Simulation summary

- C14H8N2O6U (space group P-1), (101) surface, ending in half a plane of O2H2 over 2 H: r²SCAN+rVV10 outward relaxation of surface O atoms relative to the slab center -0.60 Å, outward relaxation of surface H atoms relative to the slab center 0.11 Å
- Sn3TeSe8 (space group R-3m), Sn on Te's site, in the growth that favours it most: r²SCAN+rVV10 with HSE06 band edges (remark: further charges may be stable; Its formation energy is below zero at every Fermi level, so either the crystal takes up this defect in bulk, or a competing phase that would limit it isn't listed) E<sub>f</sub>(q = 0, E<sub>F</sub> = E<sub>VBM</sub>) -0.12 eV
- GaSiPS (space group P3m1): HSE computed monolayer band gap 2.70 eV
- U2O2IBr (space group P4mm): r²SCAN+rVV10 absolute local spin moment on U including SOC 2.17 μ_B